Si$_{0.75}$Ge$_{0.25}$(001) channel strained to Si with HfO$_{2}$/SiO$_{2}$ as gate dielectric, Si vacancy with added 4 H (charge 0; 3.0 Å into the Si0.75Ge0.25 from the Si0.75Ge0.25/SiO2 interface at the channel's upper face; nearest its centre are H at 1.1 Å, H at 1.1 Å and H at 1.2 Å) in a stack by PBEsol on HSE06 geometries (remark: atoms' shifts narrowly missed their lab check; one small model of the interface; the alloy is an ordered stand-in) -> initial-state Ge 2p BE with the defect minus that without it, for one atom 4.4 Å from the defect center 0.01 eV, initial-state Ge 2p BE with the defect minus that without it, for one atom 4.5 Å from the defect center 0.01 eV, defect-induced O 1s BE shift without final-state effects (mean of 2 atoms 4.7 Å from the defect center) 0.01 eV
gaseous Re(NH2NH)Cl4 by ωB97M-V//ωB97X-D3(BJ) (remark: the singlet is spin-contaminated, so the true gap may be twice this; strong spin-orbit coupling is left out) -> energy of the singlet state with respect to the triplet state 29.9 kJ/mol
second transition state in the aqueous cleavage of the Si-N bond of Si(OH)$_{2}$F-NHSiH$_{3}$ (a silicon nitride cluster model) by OH⁻ with N(CH$_{3}$)$_{4}$⁺, 3 further explicit waters, etchant at 1 mol/L, its parts already together, associative path; at this point: H transfer by B3LYP-D4/C-PCM -> Si-N bond distance (bond to the leaving group) 1.910 angstrom, imaginary frequency magnitude 1032 1/cm
amorphous form of Ga$_{2}$O$_{3}$, O atom (bonded to 3 Ga; 2.76 Å from the defect) (the lower in coupling of 2 such) at an O vacancy holding one H (charge +1; as H on metal; the missing O was bonded to 3 Ga; nearest metals Ga at 1.9 Å, Ga at 2.2 Å, Ga at 2.6 Å, Ga at 2.7 Å and Ga at 2.9 Å) by HSE06 on r²SCAN geometries (remark: such values missed their lab check; a learned potential made the glass) -> ¹⁷O C_Q 4.76 MHz
(2×2)-O/Ru(0001) (0.25 ML, hcp hollow), Ge atom (bonded to 4 Cl) of intact adsorbed GeCl4, adsorption density 0.99 nm⁻² by r²SCAN ΔSCF on r²SCAN+rVV10 geometries (remark: not checked against measurements; a 3p hole stands in for the 3d one; at best metastable, as a reacted form is lower) -> XPS chemical shift of Ge 3d5/2 vs. Ge bonded to 4 Cl in GeCl$_{4}$(g) (adsorbate-free surface work function added) -2.80 eV, initial-state Ge 3d5/2 binding energy shift (vs. Ge bound to 4 Cl in gaseous GeCl$_{4}$, work function of the adsorbate-free surface added) 0.47 eV, final-state (FS) term of the Ge 3d5/2 CLS (ref. Ge bound to 4 Cl in GeCl$_{4}$ gas, adsorbate-free surface WF added) -3.27 eV
As2Se3 (C2/m), vanadium (V, which isn't a vacancy) on As's site, on the 4i site with 6 Se neighbours at a mean 2.68 Å by r²SCAN+rVV10 with HSE06 band edges (remark: a further charge may be stable; this method missed its lab check) -> highest stable charge q 1 e
In-Ga-Zn oxide (amorphous, 10:1:1 metal atomic ratio), O atom (bonded to 4 In; 3.53 Å from the defect) at interstitial H (charge +1; as a hydroxyl; nearest metals Zn at 2.5 Å, In at 2.8 Å, In at 2.9 Å, In at 2.9 Å and In at 3.0 Å) by DFT-r2SCAN (remark: not checked against measurements; a learned potential made the glass; without the cell's charged background, about 0.2 eV higher per unit of positive charge; with the core hole its sign may differ) -> initial-state O 1s core-level binding energy shift relative to the O average in the defect-free film 0.14 eV, initial-state chemical shift of the O 1s XPS binding energy from the same atom's defect-free value 0.19 eV
hydroxylated monoclinic HfO2(-111), with 2.3 terminal OH and 2.3 bridging OH per nm², after 4.6 exchanges per nm² of OH for F, one impact of a neutral 50 eV Ar atom, incident along the normal, aimed at a point 0.1 Å from the highest Hf atom, on a line that passes 1.88 Å from F 0.6 Å above the top and 0.10 Å from Hf 0.4 Å below the top, slab at 0 K, at the moment of the greatest force on the projectile by r²SCAN+rVV10 on r²SCAN geometries (remark: not checked against measurements; the pseudopotentials make the closest collision's repulsion too high; one trajectory, not a mean) -> potential energy V (zero for the slab at rest with the projectile far away) 41.35 eV
bixbyite yttrium oxide, Ca on the Y site paired with Ge on the Y site, charge +1, spin 1/2, on the Y site with 6 O at a mean 2.28 Å and the Y site with 6 O at a mean 2.28 Å, about C1 symmetry, nucleus: Ge with 4 O at 1.79 to 1.82 Å, part of the defect, 2.93 Å from the atom with the most spin by DFT-HSE06 (remark: the isotropic part lacks core polarization) -> isotropic ⁷³Ge hyperfine constant 0.98 MHz, anisotropic ⁷³Ge hyperfine coupling constant b (A∥ = a + 2b) 0.04 MHz
SiO2 on Si3N4, N atom (bonded to 3 Si at 1.73 to 1.79 Å; 2.5 Å from the defect's centre; 3.2 Å into the amorphous Si3N4 from the interface) at interstitial O (charge -2; 2.6 Å into the amorphous Si3N4 from the interface) in a stack by HSE06 ΔSCF (remark: atoms' shifts narrowly missed their lab check; one small model of the interface) -> N 1s core-level shift with respect to the mean binding energy in the interior of a-Si$_{3}$N$_{4}$ without the defect -1.68 eV
initially clean Ag(111) after adsorption of 10.4 H atoms per nm², 0.86 nm² surface cell by RPBE//r²SCAN+rVV10 (remark: r2SCAN+rVV10 missed its lab check on level shifts) -> vacuum level relative to the Fermi level 4.63 eV, work function change upon surface modification 0.37 eV
ordered In$_{0.25}$Al$_{0.75}$As (P$\bar{4}$3m), interstitial Ru atom, ordered alloy, elemental reference states for all atomic chemical potentials by rev-vdW-DF2 with HSE06 band edges (remark: a lower state may be missing; not checked against measurements) -> defect formation energy with E$_{F}$ halfway between the VBM and CBM 2.73 eV, preferred defect charge q with the electron chemical potential at mid-gap 0.00 e
*SiH$_{2}$Br$_{2}$ → *SiH$_{2}$Br + *Br over Mo(321) by harmonic transition-state theory on RPBE//rev-vdW-DF2 (remark: it probably has a faster way to split; the saddle is mainly another motion than the bond's breaking; further bonds break past the saddle) -> log10 k$_{fwd}$ (s⁻¹) at 200 °C 12.0, log10 k$_{fwd}$ (s⁻¹) at 300 °C 12.1, log10 k$_{fwd}$ (s⁻¹) at 400 °C 12.1, log10 of the backward rate constant in site⁻¹ s⁻¹ at 300 °C and unit coverages -15.8, log10 of the reactive uptake coefficient per gas-surface collision at T = 300 °C -4.2
Al$_{7}$BN$_{8}$ (Cm), interstitial Au atom, chemically ordered alloy by r²SCAN with HSE06 band edges (remark: a lower state may be missing; the carriers may be the host's own; a charge may not be stable) -> lower end of the stable charge-state range -3 e
amorphous In-Zn oxide (In:Zn = 1:3), Zn atom (with a share of the trapped electrons; neighbours O at 1.98, 2.06 and 2.15 Å; nearest metal Zn at 2.44 Å; 1.75 Å from the defect) at an O vacancy with one H 3.7 Å away (charge -1; as H on metal; the missing O was bonded to 4 Zn; the metals nearest to the vacant site are Zn at 1.3 Å, Zn at 1.7 Å, Zn at 1.7 Å, Zn at 2.8 Å and In at 3.3 Å) by HSE06 ΔSCF on r²SCAN geometries (remark: not checked against measurements; a learned potential made the glass; it may ionize in a larger cell; metals trap two of the electrons, and in HSE06 such forms are almost never as stable as charge +1; includes a lasting rearrangement of the glass; without the cell's charged background, about 0.2 eV higher per unit of positive charge) -> Zn 2p core-level binding energy shift relative to the Zn average in the defect-free film -0.41 eV
zinc selenide, H on the Se site, 1×10²⁰ cm⁻³ defects in the +1 charge state, H displaced from the lattice site on relaxation, without phonon–carrier scattering by PBEsol (partly with r²SCAN force constants) + T-matrix and Boltzmann transport (remark: the same calculation in r2SCAN missed its lab check on dopants that give free carriers; the defect's scattering is probably a little low) -> κ$_{L}$ reduction at 300 K 49 %, thermal resistivity increment ΔW (300 K) 53 m K/kW
amorphous La$_{2}$Si$_{2}$O$_{7}$ network, one Ar atom, at one cell's bottleneck, in a ring of 2 La, 2 Si and 4 O atoms, centred 1.89 Å from the nearest atom of the undisturbed glass, closest contact Ar to O 2.49 Å by rev-vdW-DF2 on r²SCAN+rVV10 geometries (remark: not checked against measurements; a learned potential made the glass; bonds of the glass change) -> permeation energy barrier ΔE$_{perm}$ (top of the easiest pathway through the glass, with the free gas as zero) 2.86 eV, bottleneck energy of the easiest diffusion path through the glass, relative to the most stable site 2.41 eV
wurtzite AlN (P63mc), B on Al's site next to Ga on Al's site, charge +1, spin 1/2, about C1 symmetry, nucleus: Al with 4 N at 1.86 to 1.88 Å, 1.88 Å from the atom with the most spin, the higher in isotropic coupling's size of 2 such by DD-PBE0 on HSE06 geometries (remark: the sign means little, as η is near 1) -> ²⁷Al nuclear quadrupole coupling constant (NQCC) -3.45 MHz
ZnO(0001) (wurtzite, hydroxylated, 5.6 bridging OH/nm²), surface Zn atom (bonded to 4 O; 1.3 Å below the adsorbate-free surface's top heavy atom; one of 3 alike) beside reacted ZnEt2 (split into C2H5Zn (on O) and C2H5 (on Zn)), adsorption density 0.92 nm⁻² by r²SCAN on r²SCAN+rVV10 geometries (remark: the slab has an unscreened polarization field; other products may be lower) -> ground-state QTAIM charge of Zn 1.29 e, Q$_{Bader}$ of Zn (final state, incl. core-hole charge) 1.84 e, spread of the Zn 2p3/2 initial-state shifts across like atoms (highest minus lowest) 0.11 eV
ordered Hf$_{0.5}$Zr$_{0.5}$O$_{2}$ (P2$_{1}$), interstitial Li atom, chemically ordered alloy by DD-RSH-CAM (remark: the carriers may be the host's own; a lower state may be missing; this method missed its lab check on levels) -> luminescence band width at 300 K for capture of a hole by the defect with charge 0 0.70 eV
Si dangling bond back-bonded to three Si atoms near the SiO$_{2}$/Si(001) interface (model 3), 0.8 Å into the Si from interface 2, total charge 0, reaction: Si• + HF → Si-F + H by HISS + transition-state theory with a kT/h prefactor (remark: one path at one site in one model; the released atom ends up bonded, not free; not checked against measurements) -> log₁₀ of the forward reaction rate (s⁻¹) including zero-point energy at 125 °C -0.7, log₁₀ of the forward reaction rate (s⁻¹) including zero-point energy at 400 °C 5.1
amorphous In-Ga-Zn oxide (In:Ga:Zn = 4:2:3), In atom (bonded to 5 O; to 6 O without the defect; 2.45 Å from the defect) at an O vacancy (charge 0; the missing O was bonded to 1 In, 1 Ga and 1 Zn; nearest metals Ga at 1.7 Å, Zn at 1.9 Å, In at 2.4 Å, Zn at 3.0 Å and Zn at 3.5 Å) by HSE06 on r²SCAN geometries (remark: such values missed their lab check, which had only other elements; a learned potential made the glass) -> ¹¹⁵In nuclear quadrupole coupling constant (C_Q) -168 MHz
In-Ga-Zn oxide (amorphous, 2:3:1 metal atomic ratio), O atom (bonded to 1 In and 2 Ga at 1.84 to 2.29 Å), quenched sample no. 7, free of defects by LAK on r²SCAN geometries (remark: such values missed their lab check; a learned potential made the glass) -> ¹⁷O C_Q 5.22 MHz
a-In-Zn-O (cation ratio In:Zn = 1:2), O atom (bonded to 2 In and 2 Zn; 3.02 Å from the defect) at an O vacancy (charge +2; the missing O was bonded to 1 In and 3 Zn; nearest metals Zn at 2.5 Å, In at 2.8 Å, Zn at 2.9 Å, Zn at 3.0 Å and Zn at 3.1 Å) by DFT-r2SCAN (remark: not checked against measurements; a learned potential made the glass; without the cell's charged background, about 0.2 eV higher per unit of positive charge; with the core hole its sign may differ) -> initial-state O 1s core-level binding energy shift relative to the O average in the defect-free film 0.40 eV, initial-state chemical shift of the O 1s XPS binding energy from the same atom's defect-free value 0.30 eV